Simulation summary

cubic boron nitride (space group F-43m), Oᵢ defect; r²SCAN; nearest-neighbour distance dNN of O (neighbour: N), charge +1: 1.29 Å
monoclinic ordered In₀.₁₂₅Al₀.₈₇₅N (space group Cm), Oᵢ defect, atomically ordered alloy; HSE06; nearest-neighbour distance dNN of O (neighbour: N), charge +1: 1.38 Å; nearest-neighbour distance dNN of O (neighbour: N), charge 0: 1.48 Å; nearest-neighbour distance dNN of O (neighbour: Al), charge -2: 1.79 Å
indium nitride, Oᵢ defect; HSE06; nearest-neighbour distance dNN of O (neighbour: N), charge +2: 1.24 Å; nearest-neighbour distance dNN of O (neighbour: N), charge +1: 1.35 Å
monoclinic YAl₃N₄ (yttrium aluminum nitride) (space group Cm), Oᵢ defect, atomically ordered alloy; r²SCAN; nearest-neighbour distance dNN of O (neighbour: N), charge 0: 1.53 Å; nearest-neighbour distance dNN of O (neighbour: Al), charge -2: 1.74 Å